V₂FePt₉ [P4/mmm] was studied in DFT (r2SCAN), where its net magnetic moment μ equals 0.62 μB per atom.

RuCo₅Cu₂ [P6̄m2] was studied in DFT-PBEsol, where its net magnetic moment μ equals 0.98 μB per atom.

VMo₄S₄Se₆ [P3m1] was studied in MGGAC, where its net magnetic moment μ equals 0.07 μB per atom.

FePtO₃ [R3̄] was studied in MS-PBEl (remark: not the ground state), where its net magnetic moment μ equals 0.00 μB per atom.

Within DFT-PBEsol, TiCoGe [P-62m] is found to have a net magnetic moment μ of 0.04 μB per atom.

C₁₄H₂₂CuN₄ [P1̄] (at 0.5 GPa) was studied in SOGGA11, where its net magnetic moment μ equals 0.02 μB per atom.

Within DFT-PBEsol, TiV₃O₈ [Pm] (+2.4% shear strain between [100] and [010]) is found to have a net magnetic moment μ of 0.25 μB per atom.

Li₂MoF₆ [P312] (-1.5% biaxial strain in the (0001) plane, other dimensions held) was studied in rSCAN, where its net magnetic moment μ equals 0.22 μB per atom.